DFT results

- oxygen vacancy close to the interface between amorphous Al2O3 and (-201) β-Ga2O3, distance to interface 1 = 1.4 Å, in a-Al2O3, Al coordination number 3: r2SCAN meta-GGA (remark: one site in one model; a metastable level in HSE06; the same calculation in HSE06 missed its lab check) E(+1/0) − EV(β-Ga2O3) 2.69 eV
- C on O's site with added H near the interface of amorphous SiO2 on β-Ga2O3(-201), at a depth of 3.2 Å inside the β-Ga2O3, measured from interface 1: r2SCAN meta-GGA (remark: one site in one model; a metastable level in HSE06; the passivant doesn't stay bonded at the defect; includes a wider rearrangement of the stack; an unsure charge correction; its depth differs with its charge; the same calculation in HSE06 missed its lab check) E(+7/+5) − EV(β-Ga2O3) 2.36 eV